Within DD-r2SCAN, an O monovacancy paired with Nb substituting for Hf (V_O–Nb_Hf) in monoclinic HfO2 (P21/c) (on the O site with 3 Hf neighbours at a mean 2.08 Å, net spin 1 μB at charge +2 and 0 μB at charge +1) (remark: a lower electronic state was found; the host also self-traps holes; such barriers missed their lab check, and real ones can be far lower) is found to have a classical barrier to hole trapping by the defect in charge state +1, from configuration-coordinate curves of 2.30 eV and an Eb (Marcus), hole capture, q = +1 of 2.08 eV.
A hydroxyl's O at interstitial H (charge -1; with two electrons trapped on metals) in amorphous InGaZnO4 of low density (5.53 g/cm³) was studied in LAK ΔSCF on r2SCAN geometries (remark: a learned potential made the glass; without the cell's charged background, about 0.2 eV higher per unit of positive charge; some sites may ionize in a larger cell; some sites aren't minima in HSE06; most sites include a lasting rearrangement of the glass; most sites are probably less stable than at charge +1), where its ΔEB(O 1s) averaged over the 4 sites with a first coordination shell of 1 In and 1 Ga, measured from the mean O value in the film without defects equals 1.44 eV, its mean O 1s core-level binding-energy shift over the 3 sites bonded to 1 In, 1 Ga and 1 Zn (relative to the O mean in the defect-free film) equals 1.79 eV and its ΔEB(O 1s) averaged over the 3 sites with a first coordination shell of 1 In and 1 Zn, measured from the mean O value in the film without defects equals 0.72 eV.
Within DD-PBE0, one Cl atom replacing one O atom in amorphous In-Ga-Zn oxide (In:Ga:Zn atomic ratio 1:3:6) (at an O site originally bonded to Zn at 1.93 Å, Zn at 1.98 Å, Zn at 2.00 Å, Zn at 2.11 Å) (remark: a learned potential made the glass; not checked against measurements; one site in one model) is found to have a (+1/-1) defect level below the bottom of the conduction band of -0.54 eV.
A Zn atom (bonded to 4 O; 3.92 Å from the defect) at an O vacancy (charge +2; the missing O was bonded to 1 In, 1 Ga and 2 Zn; nearest metals Zn at 1.7 Å, In at 2.3 Å, Ga at 2.5 Å, Zn at 3.1 Å and Zn at 3.3 Å) in amorphous In-Ga-Zn oxide (In:Ga:Zn = 1:1:2) was studied in DFT-r2SCAN (remark: such values missed their lab check; a learned potential made the glass; includes a lasting rearrangement of the glass), where its ⁶⁷Zn quadrupolar coupling constant C_Q equals -14.1 MHz and its asymmetry parameter of the nuclear quadrupole interaction equals 0.72.